- bare NiO(100) surface, reaction Ni* + 2 Hacnac(g) → Ni vacancy holding 2 H + Ni(acnac)2(g) (acnac = 4-iminopent-2-en-2-olate) at a top Ni atom (originally bonded to 5 O), surface area of 1.38 nm² per cell: rev-vdW-DF2//r²SCAN+rVV10 (remark: r2SCAN+rVV10 missed its lab check on which materials etch) overall reaction energy per atom removed -1.08 eV
- bare CuO(111), reaction Cu* + 2 Hhfac(g) → Cu vacancy holding 2 H + Cu(hfac)2(g) at a top Cu atom (originally bonded to 3 O), 1.39 nm² cell: rev-vdW-DF2//r²SCAN+rVV10 (remark: r2SCAN+rVV10 missed its lab check on which materials etch; another spin state is close in energy; its electronic state is in doubt; r2SCAN+rVV10 distorts this crystal's cell) overall reaction energy per atom removed -0.57 eV
- periodic bulk crystal of InF3 (space group R-3c), etch reaction InF3(s) + 2 CH3OH(g) → InF(OCH3)2(g) + 2 HF(g): ωB97M-V//r²SCAN+rVV10 (remark: only r2SCAN+rVV10 has a lab check's verdict) overall reaction energy per atom removed 4.15 eV
- fluorine-terminated m-HfO2(-111) with a F surface density of 18.3 nm⁻², reaction Hf* + 4 F* + pyridine(g) → Hf vacancy + HfF4(py)(g) (py = pyridine) at a top Hf atom (originally bonded to already come out onto the surface, 6.3 Å from its site, and has 6 F), restructured surface, 1.31 nm² supercell: ωB97M-V//r²SCAN+rVV10 (remark: not checked against measurements; the surface has many rebuilt forms, and lower ones may exist; the surface is metastable, as it has a lower form) overall reaction energy per atom removed 1.76 eV